formula  space group  system  method  remark  result
PdAu3In3Sn3  P3m1  (11-20) surface, 8.9 Å film  PET-OMat-S (machine-learned potential)  -  surface formation energy 0.53 J/m2
VCoAs(001) surface  Pnma  3.4 Å film  PBEsol  -  density of states within about 0.2 eV of the Fermi energy 1.244 states/eV per atom; degree of spin polarisation around EF -13.18 %; maximum site-projected spin moment 0.112 Bohr magnetons
La4Bi2AsN2  C2/m  In_Bi, 1 in 6  r2SCAN+SOC  -  density of states within about 0.4 eV of the Fermi energy 0.233 states/eV per atom
BaPbCl4  P4/mmm  (101) surface, 12.2 Å film  r²SCAN  -  surface formation energy 0.20 J/m2
Ga2SeTe2  Cc  -  r²SCAN  -  me* 0.31 mₑ
Cu2In2Sb(100) surface  C2/m  4.3 Å film  PBEsol  -  surface formation energy 0.67 J/m2
Hf2Cr3Si  P63/mmc  -  HSE06  -  density of states within about 0.4 eV of the Fermi energy 0.657 states/eV per atom
W2IrPt(110) surface  P4/mmm  5.8 Å film  HSE12s  -  WF 4.71 eV
Pd7Au5  C2/m  -  r²SCAN  -  formation energy -0.06 eV atom⁻¹
HgZnSeTe(100) surface  Pmn21  8.5 Å film  TM  -  E_vac − E_CBM 4.01 eV
BaCuSF(100) surface  P4/nmm  16.1 Å film  HSE06  -  surface formation energy 0.46 J/m2
inverse Heusler Fe2CoGe  -  -  HSE06  doubtful: the run may have ended in a false, metastable or unconverged electronic or spin state  density of states within about 0.4 eV of the Fermi energy 0.588 states/eV per atom; degree of spin polarisation around EF -60.93 %; maximum site-projected spin moment 3.085 Bohr magnetons
Ca2RhF8(001) surface  C2/m  4.2 Å film  SevenNet-l3i5 (machine-learned potential)  -  surface formation energy 0.27 J/m2
Co8Pt  I4/mmm  neutral H_i, 27-atom cell, Pt-rich  r2SCAN+rVV10  doubtful: it includes the strain energy of another functional's geometry  formation enthalpy 0.37 eV
K2MgCl2I2  I4/mmm  neutral H_i, 35-atom cell  r2SCAN+D4  -  total magnetic moment per cell 1 Bohr magnetons; maximum site-projected spin moment 0.753 Bohr magnetons
MnFeB2  Amm2  -  r2SCAN+rVV10  -  density of states within about 0.4 eV of the Fermi energy 0.352 states/eV per atom; degree of spin polarisation around EF -14.61 %; maximum site-projected spin moment 2.538 Bohr magnetons
InSbSe3  -  2D sheet  r²SCAN  -  calculated max. energy gap near EF 0.988 eV; calculated energy gap between occupied and unoccupied states 0.988 eV
ScCuB  Cmcm  neutral v_B, 30-atom cell, from the pure elements  r²SCAN  -  formation enthalpy 2.65 eV
HfO2  -  (110) thin film, about 11 Å thick, with Se for the outermost O  PBEsol  -  WF 3.88 eV
Rh2In9(001) surface  P21/c  9.7 Å film  HSE06  -  WF 4.11 eV
TaCr3S8  R-3m  neutral Cr_i, 24-atom cell  r²SCAN  -  largest atomic shift in the host crystal 0.108 angstrom
V12AuGa3  Pmmm  -  r²SCAN  -  lattice parameter a 4.765 angstrom; cell length b 4.783 angstrom; cell parameter along the c axis 9.557 angstrom
In3PAs2  P-3m1  -  optB86b-vdW  doubtful: it includes the strain energy of another functional's geometry  formation energy -0.04 eV atom⁻¹
Na3PoF  Pm-3m  neutral F vacancy, 40-atom cell  optB86b-vdW  doubtful: the moment doesn't fit the electron count, so bands are partly filled on this k-mesh  total magnetic moment per cell 0.749 Bohr magnetons; maximum site-projected spin moment 0.012 Bohr magnetons